With HSE, we obtain for V4Co3Os (Im-3m, #229) (remark: doubtful: it includes the strain energy of another functional's geometry) a formation energy per atom of -0.34 eV per atom.
Calculations on Ge substituting for Ga (site 2 of 3) in U3Ga5 (Cmmm) (5% Ge) with HSE yield an average DOS within approximately ±0.4 eV of the Fermi level of 0.785 states/eV per atom.
Calculations on Re substituting for W (site 3 of 3) in W5Al2C3 (R-3m) (1 in 20) with r²SCAN (remark: doubtful: the cells may differ in a second way, such as a distortion that only some of them made, so their differences needn't come from the stated change) yield a lattice parameter a of 3.006 Å, a c lattice constant of 48.64 Å and an atomic volume change ΔΩ/Ω0 of -0.286 %.
Calculations on TiCoGe (Pnma, #62) with PET-OMat-S (machine-learned potential) yield a formation energy per atom of -0.62 eV per atom.
Calculations on a C atom occupying a P lattice site in Al6N5P (P31m, #157) (site fraction 1/6) with GGA-PBEsol yield a theoretical largest eigenvalue gap in the neighborhood of the Fermi level of 3.206 eV and a theoretical HOMO-LUMO energy gap ΔEHL of 0.000 eV.
Calculations on a Ga atom occupying a Zn lattice site (next to 12 Zn) in VZn7 (Fm-3m, #225) (site fraction 1/28) with DFT-LDA (remark: doubtful: it includes the strain energy of another functional's geometry) yield a substitution energy of 0.48 eV.
Calculations on HfZr3N4 (P4/mmm, #123) with HSE yield an average DOS within approximately ±0.4 eV of the Fermi level of 0.285 states/eV per atom.
With r²SCAN+SOC, we obtain for a (001)-oriented surface of Ti5NbAl6 (Immm, #71) (d_slab = 5.9 Å) a work function of 4.09 eV.
With WC, we obtain for CrGeO4 (I41md, #109) a net magnetic moment μ of 0.33 Bohr magnetons per atom.
With BLYP+D3, we obtain for a Cu atom occupying a Mg lattice site in chalcopyrite magnesium germanium arsenide (site fraction 1/8) (remark: doubtful: it includes the strain energy of another functional's geometry) a substitution energy of 2.26 eV.
With HISS, we obtain for a Sn atom occupying a Sb lattice site in CsLi2Sb (Pmmn, #59) (site fraction 1/8) a total magnetic moment per cell of 1 Bohr magnetons.
With r²SCAN, we obtain for TaWMo4P6 (P1, #1) a lattice parameter a of 5.627 Å, a lattice parameter b of 5.627 Å and a c lattice constant of 7.185 Å.
Calculations on a Cd atom occupying a Pd lattice site (site 3 of 3) in FePd3 (C2/m, #12) (site fraction 1/24) with AM05 yield an average DOS within approximately ±0.4 eV of the Fermi level of 0.862 states/eV per atom, a spin polarization near the Fermi level of -47.41 %, a total magnetic moment per cell of 32.8 Bohr magnetons and a max. atomic spin moment ms of 3.341 Bohr magnetons.
Calculations on Mo substituting for Ta in Hf2Ta2CN3 (P-3m1) (1 in 8) with GGA-PBEsol yield an average DOS within approximately ±0.4 eV of the Fermi level of 0.307 states/eV per atom.
Calculations on a (100)-oriented surface of plutonium oxychloride (P4/nmm, #129) (d_slab = 5.9 Å) with r²SCAN yield a conduction band minimum below the vacuum level of 2.73 eV.
Calculations on GaAl3As2SbP (Pm, #6) with PET-OMAD-S+D3(BJ) (machine-learned potential) yield a formation energy per atom of -0.27 eV per atom.
With r²SCAN, we obtain for Sc3PtGa2Al3 (P-62m) an average volume per atom of 17.6 Å^3/atom.
Calculations on W3MoS3Se5 (Pm, #6) with r²SCAN+rVV10 yield a theoretical largest eigenvalue gap in the neighborhood of the Fermi level of 1.014 eV and a theoretical HOMO-LUMO energy gap ΔEHL of 1.014 eV.
Calculations on a (010)-oriented surface of Pd4BiAs3 (Imm2, #44) (d_slab = 6.0 Å) with r²SCAN yield an average DOS within approximately ±0.2 eV of the Fermi level of 0.613 states/eV per atom.
Calculations on a (100)-oriented surface of Ba2CuGe2O7 (P-421m, #113) (d_slab = 4.2 Å) with HISS yield a theoretical Eg of 4.35 eV.
Calculations on a (11-20)-oriented surface of DyCd2 (P6/mmm, #191) (d_slab = 4.9 Å) with r²SCAN yield a net magnetic moment μ of 1.70 Bohr magnetons per atom.
Calculations on a (110)-oriented surface of RhPdZnGa (P4mm, #99) (d_slab = 10.7 Å) with r²SCAN yield a work function of 4.87 eV.
With HSE, we obtain for a (100)-oriented surface of Fe2PtNi (I4/mmm, #139) (d_slab = 7.3 Å) an average DOS within approximately ±0.2 eV of the Fermi level of 0.315 states/eV per atom, a spin polarization near the Fermi level of -36.36 % and a max. atomic spin moment ms of 3.474 Bohr magnetons.
With HSE, we obtain for a Sn atom occupying a Mg lattice site (site 2 of 3) in Mg5Sb (Cmmm, #65) (site fraction 1/30) an average DOS within approximately ±0.4 eV of the Fermi level of 0.358 states/eV per atom.
Calculations on a B atom occupying a C lattice site (next to 2 Al) in Y5Al3C4 (P4/mbm, #127) (6.25% B doping) with BEEF-vdW yield an average DOS within approximately ±0.4 eV of the Fermi level of 0.326 states/eV per atom.
With r²SCAN+SOC, we obtain for a (001)-oriented surface of Au2Ag (I4/mmm, #139) (d_slab = 18.4 Å) a work function of 4.97 eV.
Calculations on TaWNb2Co6Al6 (I4mm, #107) with GGA-PBEsol yield a formation energy per atom of -0.20 eV per atom.
Calculations on a (11-20)-oriented surface of CuSiAsS (R3m, #160) (d_slab = 9.4 Å) with v2-sregTM yield an IP of 5.20 eV.
With DFT-LDA, we obtain for a Cl atom occupying a Se lattice site (next to 4 Cr) in MgCr5Se8 (I-4m2, #119) (site fraction 1/16) an average DOS within approximately ±0.4 eV of the Fermi level of 0.296 states/eV per atom, a spin polarization near the Fermi level of 96.32 %, a total magnetic moment per cell of 33 Bohr magnetons and a max. atomic spin moment ms of 3.838 Bohr magnetons.
Calculations on a neutral P-on-C antisite (site 2 of 2) in Ti5C3P2 (R-3m) (40-atom cell, from the pure elements) with GGA-PBEsol yield a defect formation energy of 0.68 eV.
Calculations on Hf5Sb4 (I4/m, #87) with r²SCAN yield an average volume per atom of 25.2 Å^3/atom.
With HSE, we obtain for a (110)-oriented surface of InNiGe (F-43m, #216) (d_slab = 4.2 Å) an average DOS within approximately ±0.2 eV of the Fermi level of 0.415 states/eV per atom.